Simulation summary

Pb4HgS5 in R-3m; PET-MAD-S 1.6 (machine-learned potential); lowest zone-center optical phonon frequency (negative if imaginary) 24.98 cm-1